First-principles data

compound & case & theory & remark & potential energy gain after 369.7 fs [eV] \\
\hline
hydroxylated monoclinic HfO2(-111), with 2.3 terminal OH and 2.3 bridging OH per nm², after 4.6 exchanges per nm² of OH for Cl & one impact of a neutral 25 eV Ar atom, incident along the normal, aimed at a point 0.1 Å from the highest Hf atom, on a line that passes 1.97 Å from Cl 1.2 Å above the top and 0.10 Å from Hf 0.3 Å below the top, slab at 0 K, depths below the host's highest atom, negative above it & r²SCAN molecular dynamics & the total energy wasn't well conserved; one trajectory, not a mean & 6.22 \\